rev-vdW-DF2 gives the BBB/Ru(10$\bar{1}$5) adsorption system (remark: this method missed its lab check) a formation energy referenced to gas-phase BH$_3$ and H$_2$ of -4.95 eV.

r²SCAN+rVV10//rev-vdW-DF2 predicts that the CH$_2$CHC/Rh(111) adsorption system (remark: the same calculation in rev-vdW-DF2 missed its lab check; the slab's lower magnetic state isn't used) has a formation energy referenced to gas-phase CH$_4$ and H$_2$ of 2.78 eV.

rev-vdW-DF2 gives the SiHF$_2$/Mo(111) adsorption system (remark: this method missed its lab check) a formation energy (gas-phase references: HF, SiH$_4$, H$_2$) of -4.55 eV.

RPBE//rev-vdW-DF2 gives acac adsorbed on Si-terminated MnP-type RhSi(011) (axes b < a < c) (acac: acetylacetonate) (remark: the same calculation in rev-vdW-DF2 missed its lab check) a formation energy (gas-phase references: CH$_4$, H$_2$O, H$_2$) of 6.05 eV.

DD-PBE0 predicts that an interstitially incorporated O$_2$ molecule in underdense amorphous InGaZnO$_4$ (density 4.75 g cm⁻³) (at a site beside a void where it rests at charge 0 as a triplet O2 molecule, with O bonded to no metal, and O bonded to Zn at 2.45 Å, Fermi level at the conduction band minimum, against O2 gas) (remark: a learned potential made the glass; not checked against measurements, and a related check on crystals missed; without dispersion; one site in one model) has a formation energy in charge state 0 of -0.03 eV.

r²SCAN+rVV10//rev-vdW-DF2 gives CH$_3$C(C)CH$_2$ on Al-terminated γ-TiAl(110) (remark: the same calculation in rev-vdW-DF2 missed its lab check; the slab's lower magnetic state isn't used) a formation energy referenced to gas-phase CH$_4$ and H$_2$ of 4.02 eV.

HSE06 hybrid DFT predicts that chlorine interstitial (Cl_i) in a-In-Ga-Zn-O with In:Ga:Zn = 4:2:3 (at a site where it rests at charge -1 as a chloride ion, with Cl bonded to Zn at 2.39 Å, Zn at 2.44 Å, Zn at 2.54 Å, Fermi level at the conduction band minimum, against ½Cl2) (remark: a learned potential made the glass; not checked against measurements; one site in one model) has a formation energy in charge state -1 of -0.62 eV.

RPBE//rev-vdW-DF2 gives Ni(PF$_3$) adsorbed on the Si-terminated NiSi$_2$(111) surface (remark: the same calculation in rev-vdW-DF2 missed its lab check) an energy of formation from Ni(s), HF(g), PH$_3$(g) and H$_2$(g) of -2.36 eV.

r²SCAN+rVV10//rev-vdW-DF2 predicts that SiCl$_2$CH$_3$ adsorbed on the Si-terminated CoSi$_2$(111) surface (remark: the same calculation in rev-vdW-DF2 missed its lab check) has a formation energy relative to CH$_4$(g), SiH$_4$(g), HCl(g) and H$_2$(g) of -2.64 eV.

RPBE//rev-vdW-DF2 predicts that the CH$_2$NH$_2$/Cu(111) adsorption system (remark: the same calculation in rev-vdW-DF2 missed its lab check) has a formation energy (gas-phase references: CH$_4$, NH$_3$, H$_2$) of 2.18 eV.

r2SCAN meta-GGA gives interstitial O in non-crystalline In-Ga oxide of metal ratio In:Ga = 3:1 (at a site where it rests at charge 0 as a peroxide ion, with O bonded to In at 2.13 Å, In at 2.32 Å, In at 2.38 Å, and O bonded to In at 2.14 Å, In at 2.15 Å, Fermi level at the conduction band minimum, against ½O2) (remark: a learned potential made the glass; not checked against measurements, and a related check on crystals missed; one site in one model) a formation energy in charge state 0 of 1.11 eV.

r²SCAN+rVV10//rev-vdW-DF2 predicts that Ti(CH3NCH2)(N(CH3)2)2Cp adsorbed on N/Ti-terminated TiN(100) (remark: the same calculation in rev-vdW-DF2 missed its lab check) has an energy of formation from Ti(s), CH$_4$(g), NH$_3$(g) and H$_2$(g) of 8.72 eV.

HSE06 hybrid DFT gives fluorine interstitial (F_i) in a-In-Ga-Zn-O with In:Ga:Zn = 1:3:2 (at a site where it rests at charge -1 as a fluoride ion, with F bonded to Ga at 2.04 Å, In at 2.24 Å, Fermi level at the conduction band minimum, against ½F2) (remark: a learned potential made the glass; not checked against measurements; one site in one model) a formation energy in charge state -1 of -3.56 eV.

HISS gives an interstitial N$_2$ molecule in amorphous In-Ga-Zn oxide (In:Ga:Zn = 2:1:1) (at a site beside a void where it rests at charge 0 as an N2 molecule, with N bonded to Zn at 2.40 Å, and N bonded to no metal, Fermi level at the conduction band minimum, against N2 gas) (remark: a learned potential made the glass; not checked against measurements; without dispersion; one site in one model) a formation energy in charge state 0 of 1.57 eV.

RPBE//rev-vdW-DF2 gives CCC adsorbed on the Si-terminated NbSi$_2$(10$\bar{1}$2) surface (remark: the same calculation in rev-vdW-DF2 missed its lab check; the surface itself rearranges) a formation energy referenced to gas-phase CH$_4$ and H$_2$ of 5.18 eV.

rev-vdW-DF2 predicts that CHCHCH on Ni/Si-terminated NiSi(111) with 13.0 preadsorbed Si atoms per nm² (1.16 nm² cell) (remark: this method missed its lab check on clean surfaces) has a formation energy referenced to gas-phase CH$_4$ and H$_2$ of 2.73 eV and a change in adsorption energy relative to the clean surface (positive = weaker binding) of 0.29 eV.